Simulation summary

According to DFT-r2SCAN, ZrMoCN (P3m1) (+3% uniaxial strain along [0001]) has a lattice constant a of 3.054 Å, a lattice constant c of 5.799 Å, a density of 7.556 g/cm³, a mean distance to the nearest neighbour of 2.234 Å, a shortest distance from C to its first shell of neighbours of 2.183 Å and a longest distance from C to its first shell of neighbours of 2.385 Å. At the DFT-r2SCAN level, tetragonal GeSc$_2$Se$_2$Te$_2$ (I-4m2) shows a formation energy of -1.1 eV per atom. At the DFT-PBE level, La2MoN2O2 (P-6m2) (at 2.5 GPa) shows a net magnetic moment of 0.2 μB per atom. According to DFT (LDA), a freestanding sheet of NbWS$_4$ (in-plane strain: +1%, biaxial) has a work function of 6.2 eV. According to PET-MAD-S 1.6 (machine-learned potential), hexagonal AlIn (P-6m2) has a formation energy of 0.2 eV per atom. At the DFT-HSE06 level, orthorhombic Ag$_2$S (disilver sulfide) (Cmcm) shows a theoretical band gap of 2.2 eV. Experimentally, Ag2S (α) has a band gap of 0.9 eV (bulk, approximate). At the GLLB-SC level, monoclinic B$_6$N$_5$P (Cm) (biaxial ε$_∥$ = +2.4%, (001) plane) shows a theoretical smallest direct gap of 3.097 eV. At the HSE06@PBE level, fluorite-type plumbous fluoride (biaxial ε$_∥$ = +2.4%, (001) plane) shows a theoretical smallest direct gap of 5.845 eV. Measurements on unstrained PbF2 (CaF2 type, Fm-3m) find a band gap of 5.0 eV (approximate). At the PBE+D3(BJ) level, rhombohedral BiSb$_3$Te$_6$ (R3m) (-2.4% strain applied along the [1-100] axis) shows a mean transverse strain of 0.806 %. At the AM05 level, monoclinic ZrGeSi$_2$O$_8$ (C2/m) shows a mean electron effective mass of 0.94 electron masses. According to DFT-PBEsol, GeInSbSe4 (I-4m2) (remark: doubtful) has a density of states within about 0.2 eV of the Fermi level of 0.153 states/eV per atom. At the PBE+D3(BJ) level, W2Re2Se7Te (P3m1) shows a volume of 20 Å³ per atom.